Q: What does HISS give for CoNi3Pt2Ru (space group Imm2)?
A: The density of states within about 0.4 eV of the Fermi level is 0.297 states/eV per atom, the spin polarisation near the Fermi level is -20.67 % and the largest spin moment on one atom is 2.419 μB.

Task: estimate the optPBE-vdW result for NpSi2 (space group C2/c).
Answer: density of states within about 0.4 eV of the Fermi level 1.676 states/eV per atom and largest spin moment on one atom 3.519 μB

Q: What does DFT-PBEsol give for Sc2RuBi (space group P4/mmm)?
A: The density of states within about 0.4 eV of the Fermi level is 0.386 states/eV per atom.

Q: What does DFT (LDA) give for neutral antisite silver on the nickel sublattice in AgF8Ni2Zn (space group Cmmm) (24-atom supercell) (remark: not the ground state)?
A: The density of states within about 0.4 eV of the Fermi level is 0.673 states/eV per atom, the net spin moment of the cell is 0.000 μB and the largest spin moment on one atom is 0.000 μB.

Task: estimate the DFT-PBEsol result for a LaNiS3Sc(010) slab (space group P21/m) (7.5 Å thick film).
Answer: electron affinity 3.78 eV

Task: estimate the r²SCAN+SOC result for IrRu4 (space group R-3m) (remark: doubtful: it includes the strain energy of another functional's geometry).
Answer: energy of formation 0.06 eV/atom

Q: What does PET-OMAD-S (machine-learned potential) give for a GaInPSb(100) slab (space group Pmm2) (6.3 Å thick film)?
A: The surface energy is 0.52 J/m2.

Task: estimate the r²SCAN+D3(BJ)-ATM result for Mo4Ta4W3 (space group C2/m).
Answer: density of states within about 0.4 eV of the Fermi level 0.520 states/eV per atom

Q: What does DFT-HSE06 give for Sb substituting for Ge (site 4 of 4) in Sn5Ge7 (space group P-4m2) (1 in 14) (remark: doubtful: it includes the strain energy of another functional's geometry)?
A: The substitution energy is 0.56 eV.

Q: What does OFR2 give for a neutral platinum vacancy defect (site 4 of 4) in InPt9Ti2 (space group P4/mmm) (24-atom supercell, referenced to the pure elements) (remark: doubtful: it includes the strain energy of another functional's geometry)?
A: The defect formation energy is 1.58 eV.

Task: estimate the DFT-HSE06 result for a neutral germanium vacancy defect (site 3 of 3) in Ge4Ir3La2Rh (space group P-4m2) (30-atom supercell, referenced to the pure elements) (remark: doubtful: it includes the strain energy of another functional's geometry).
Answer: defect formation energy 3.74 eV

Q: What does r²SCAN+SOC give for a C2TaW(11-20) slab (space group P-6m2) (5.9 Å thick film) (remark: doubtful: it includes the strain energy of another functional's geometry)?
A: The surface energy is 3.30 J/m2.